Calculated properties

According to DFT (r2SCAN), the potassium vanadium fluoride KVF6 (space group R-3, no. 148) has a ΔE(VB1–VB2) of 0.11 eV.
At the DFT (r2SCAN) level, ordered VIrGe0.5Si0.5 (space group Pm, no. 6) shows a ΔE(VB1–VB2) of 0.00 eV.
At the r2SCAN+rVV10 level, the barium cerium phosphide BaCeP2 (space group R-3m, no. 166) shows a ΔE(VB1–VB2) of 0.00 eV.
According to DFT (r2SCAN), Br1 F2 K1 Pb1 (space group Cmcm, no. 63) has a ΔE(VB1–VB2) of 0.00 eV.
At the r2SCAN+rVV10 level, AsPS3 (space group Ima2) shows a ΔE(VB1–VB2) of 0.20 eV.
At the DFT (r2SCAN) level, La2OS2 (space group P21/c) shows a ΔE(VB1–VB2) of 0.17 eV.
According to r2SCAN+rVV10, the Cs-Na-Tl-Bi compound Cs2NaTlBi2 (space group Ibam, no. 72) has a ΔE(VB1–VB2) of 0.09 eV.
According to DFT (r2SCAN), the silver magnesium indium fluoride Ag2MgInF7 (space group Imma, no. 74) has a ΔE(VB1–VB2) of 0.00 eV.
According to r2SCAN+rVV10, the rubidium terbium holmium telluride Rb3Tb2HoTe6 (space group C2/m, no. 12) has a ΔE(VB1–VB2) of 0.00 eV.
At the r2SCAN+rVV10 level, α-HgI2 shows a ΔE(VB1–VB2) of 0.00 eV.
At the DFT (r2SCAN) level, C2 Cd1 O6 Pb1 (space group R-3, no. 148) shows a ΔE(VB1–VB2) of 0.35 eV.
According to DFT (r2SCAN), the rubidium uranium tantalum oxide RbUTaO6 (space group Imma, no. 74) has a ΔE(VB1–VB2) of 0.00 eV.